Computed values

Experimentally, Ga (Cmce) has a density of 5.9 g/cm³ (298 K, rounded value) and a cohesive energy of 2.82 eV per atom (heat of atomization). According to r2SCAN meta-GGA, Ga-I (spin-unpolarized) has a density of 6.03 g/cm³, a cohesive energy of 2.84 eV/atom and a states at Fermi level of 0.162 per eV per atom. According to r2SCAN meta-GGA, monoclinic Ni7Fe10TiO24 (C2/m) has a density of 5.51 g/cm³, an energy above competing phases of 82 meV/atom and a cohesive energy of 5.21 eV/atom. According to r²SCAN+U+rVV10, trigonal FeMoCl6 (P-31m) has a density of 3.05 g/cm³ and an energy above competing phases of 50 meV/atom. According to r2SCAN meta-GGA, Ag3InGeO5 (P-1) has a density of 6.94 g/cm³, an energy above competing phases of 16 meV/atom and a cohesive energy of 3.99 eV/atom.